Q: What does r²SCAN+rVV10 give for Al,Ta:HfO<sub>2</sub>, orthorhombic Pbcn, 6.25% Al + 6.25% Ta on cation sites (epitaxially strained to the (001) plane of the polar phase at -2% biaxial strain, in its own lowest-energy orientation, single Hf<sub>28</sub>Al<sub>2</sub>Ta<sub>2</sub>O<sub>64</sub> SQS) (remark: not checked against measurements)?
A: The minimum pseudocubic lattice parameter is 4.880 Å, the b<sub>pc</sub> (a<sub>pc</sub> ≤ b<sub>pc</sub> ≤ c<sub>pc</sub>) is 5.129 Å and the length of the longest pseudocubic cell edge is 5.671 Å.

Q: What does LC-ωPBE-D3(BJ)/SMD//B3LYP-D4 give for the aqueous cleavage of the Ge-O bond of GeH2(SiH3)-OH (a cluster model of SiGe) by HF (3 further explicit waters, etchant at 1 mol/L, associative path) (remark: this method missed its lab check)?
A: The log10 of the per-bond transition state theory rate in s⁻¹ at 25 °C in 1 M etchant is 2.3.

Task: estimate the RPBE result for interstitial H at the coincidence heterointerface joining Al-terminated θ-phase CuAl<sub>2</sub>(001) to Ta-terminated WC-structured TaN(0001) (1.08 nm² of interface per solute atom, surface cell ratio 3:15, relative rotation 15°, residual TaN strain 0.1% / -3.7%) (remark: not checked against measurements; an idealized interface, with no sites tried inside the TaN).
Answer: E<sub>seg</sub>,min (bulk interstitial reference in CuAl<sub>2</sub>, negative = bound) -0.31 eV

Q: What does harmonic transition-state theory on optB88-vdW//rev-vdW-DF2 give for the reaction Mo(PhEt)* → Mo* + PhEt* on Mo(321) (PhEt: ethylbenzene) (remark: the same calculation in rev-vdW-DF2 missed its lab check on barriers; an adsorbate's ring lies on the surface, and has nearly left its metal; the barrier may be too low, as DFT didn't follow the whole path)?
A: The 200 °C forward rate constant, log10(k/s⁻¹) is 4.5, the 300 °C forward rate constant, log10(k/s⁻¹) is 6.1 and the 400 °C forward rate constant, log10(k/s⁻¹) is 7.2.

Q: What does DD-RSH-CAM give for an Ir substitutional on Ga in α-gallium oxide?
A: The spectral width of the emission at room temperature (h⁺ capture, initial q = 0) is 0.64 eV.

Q: What does PBEsol on r²SCAN geometries give for vacancy-mediated migration of Ru in tantalum diboride (space group #191) (substitutional on the Ta site, paired with V_Ta) (remark: not checked against measurements)?
A: The solute–vacancy binding energy (positive = attractive) is -0.02 eV.

Task: estimate the rev-vdW-DF2 result for Ni(CH<sub>2</sub>CHCH<sub>2</sub>)<sub>2</sub> adsorbed on the (110) face of NiAl terminated by both aluminum and nickel and already bearing 22.4 nickel adatoms per square nanometer (surface cell area 0.94 nm²) (remark: the surface itself rearranges; the layer rearranges into a higher form than its reference, and a lower one may exist; an adsorbed state may be short-lived).
Answer: minimum Ni(ads)-Ni(surf) bond distance 2.38 Å, nearest-neighbour C_ads–Ni_surf distance 1.95 Å, length of the longest Ni-C bond within the adsorbed species 2.23 Å and longest carbon-carbon bond length in the adsorbate 1.45 Å

Q: What does DFT-PBEsol give for polar Pca2₁ Hf<sub>0.5</sub>Zr<sub>0.5</sub>O<sub>2</sub> containing Pr on 6.25% of cation sites together with compensating O-site vacancies on 1.56% of O sites (stress-free, single Hf<sub>15</sub>Zr<sub>15</sub>Pr<sub>2</sub>O<sub>63</sub> special quasirandom structure, collective polarization reversal through the Pbcm intermediate with oxygen crossing the cation planes) (remark: the same calculation in r2SCAN+rVV10 missed its lab check; real films switch at far lower fields)?
A: The intrinsic switching field from the maximum slope of the energy path, forward is 16.8 MV/cm and the intrinsic coercive field from the maximum slope of the switching path, backward is 16.3 MV/cm.

Task: estimate the DFT-HSE06 result for a complex of Zn at a substitutional site and a Co interstitial in c-silicon (charge 0, spin 1/2, about Cs symmetry, nucleus: Si with 3 Si at 2.33 to 2.35 Å, 1 Co at 2.59 Å and 1 Zn at 2.60 Å, 2.59 Å from the atom with the most spin) (remark: the ground state is unsure; may be spin-contaminated; the isotropic part lacks core polarization).
Answer: isotropic hyperfine interaction with the ²⁹Si nucleus 65.8 MHz and axial component b of the ²⁹Si hyperfine tensor (A∥ = a + 2b) 31.5 MHz

Task: estimate the DFT-r2SCAN result for an O atom (bonded to 2 Ga and 1 Zn; 2.82 Å from the defect) at an O vacancy holding one H (charge +1; as H on metal; the missing O was bonded to 1 Ga and 3 Zn; nearest metals Ga at 1.8 Å, Zn at 2.1 Å, Zn at 2.6 Å, Zn at 2.8 Å and Ga at 3.2 Å) in amorphous Ga-Zn oxide (Ga:Zn = 1:5) (remark: such values missed their lab check; a learned potential made the glass).
Answer: ¹⁷O NMR quadrupolar coupling parameter C_Q 5.01 MHz and electric-field-gradient (EFG) asymmetry η 0.76

Q: What does HSE06 on r²SCAN geometries give for a Ga atom (bonded to 4 O; 3.65 Å from the defect) at an O vacancy (charge 0; the missing O was bonded to 2 In and 2 Zn; nearest metals Zn at 1.4 Å, In at 1.8 Å, Zn at 2.3 Å, In at 3.1 Å and Zn at 3.2 Å) in amorphous oxide with a metal composition of In:Ga:Zn = 1:3:2 (remark: such values missed their lab check; a learned potential made the glass)?
A: The gallium-71 quadrupolar coupling C_Q is -12.0 MHz.

Task: estimate the RPBE result for the Ni_Si substitutional defect at the coincidence-site-lattice interface of Si-terminated CoSi<sub>2</sub>(111) with β-phase Si<sub>3</sub>N<sub>4</sub>(0001) (0.49 nm² of interface per solute atom, surface cell ratio 4:1, relative rotation 0°, residual Si<sub>3</sub>N<sub>4</sub> strain -1.2% / -1.2%) (remark: the same calculation in r2SCAN missed its lab check; an idealized interface, with no sites tried inside the Si3N4; depends on the coverage, as the cell is narrow; the fracture surfaces are metastable).
Answer: free-surface minus interface segregation energy per solute atom (Rice-Wang, negative = embrittling), with the solute on the CoSi<sub>2</sub> fracture surface -0.44 eV

Q: What does DFT-r2SCAN give for Sn-for-Ti substitution at the (113) twin boundary of C54-TiSi<sub>2</sub> (2.79 nm⁻² solute, setting a < b < c)?
A: The minimum Sn-Si distance is 2.72 Å, the minimum Sn-Ti distance is 2.80 Å, the Sn solute Bader net charge is 0.13 e and the dilation normal to the GB plane relative to the clean GB is 0.21 Å.

Task: estimate the HSE06 (partly with r²SCAN force constants) + T-matrix and Boltzmann transport result for a Si substitutional on N in wurtzite gallium nitride (space group #186) (uncharged defect with 1 unpaired spin, mean over directions) (remark: the same calculation in r2SCAN missed its lab check; leaves out scattering by the defect's spin or reorientation; the change in the bonds probably reaches beyond the atoms calculated; from a small supercell, whose images affect the defect strongly).
Answer: lattice contribution to the thermal conductivity at room temperature with 1 × 10¹⁷ defects per cm³ 237 W/(m K), lattice thermal conductivity κ<sub>L</sub> (300 K, 1e18 defects/cm³) 227 W/(m K), lattice thermal conductivity κ<sub>l</sub> (300 K, 1e19 defects/cm³) 172 W/(m K) and lattice thermal conductivity κ<sub>L</sub> (300 K, 1e20 defects/cm³) 73.8 W/(m K)

Task: estimate the RPBE//rev-vdW-DF2 result for the bond-breaking step H<sub>2</sub>O<sub>2</sub>* → OOH* + hydrogen adatom on iridium (111) with a preadsorbed CO density of 7.8 nm⁻² (surface cell area 1.03 nm²) (remark: not checked against measurements; the layer rearranges into a higher form than its reference, and a lower one may exist; an adsorbed state may be short-lived).
Answer: ΔE<sub>rxn</sub> (species adsorbed separately) 0.32 eV

Q: What does rev-vdW-DF2 give for the band of the bend of OH bonded to Si (mixed with the motion of the slab's own bonds; the lower in wavenumber of 2 such; one mode per cell) at the reacting site after the step O-HfCl3* + N2H4 → O-HfCl2(NHNH2)* + HCl (earlier: HfCl4 binds at O-H and loses Cl as HCl) on low-cristobalite SiO<sub>2</sub>(101) (single-silanol coverage: 4.9 nm⁻²) (cell area 1.6 nm²) (remark: such values missed their lab check in r2SCAN+rVV10; the product may have lower forms; less sure, as it couples to atoms that were held)?
A: The harmonic frequency is 848 cm⁻¹.